DFT results

a substitutional rhodium impurity on a host site 0.7 Å below the stepped (211) face of iridium was studied in rev-vdW-DF2, where its Rh z-coordinate relative to the top atoms of the clean slab (positive towards vacuum) equals -0.69 angstrom, its deviation of the rhodium atom from the regular lattice position equals 0.03 angstrom, its nearest-neighbor Rh–Ir distance equals 2.65 angstrom, its partial charge on Rh from Bader analysis equals 0.10 e and its largest atomic displacement in the host lattice equals 0.03 angstrom. Within rev-vdW-DF2, Rh in place of one Mo atom 5.2 Å below the Mo(111) surface is found to have a Rh z-coordinate relative to the top atoms of the clean slab (positive towards vacuum) of -5.20 angstrom, a deviation of the rhodium atom from the regular lattice position of 0.01 angstrom, a nearest-neighbor Rh–Mo distance of 2.63 angstrom, a partial charge on Rh from Bader analysis of -0.88 e and a largest atomic displacement in the host lattice of 0.05 angstrom.